Simulation summary

formula; space group; system; functional; result
BaSrBiF2; I4mm, No. 107; (100)-oriented surface, 6.2 Å slab; PBEsol; surface energy 0.55 J/m2
CoCl3; -; nanosheet; HSE06; "computed widest gap near the Fermi level 3.623 eV; computed gap between filled and empty levels 3.623 eV"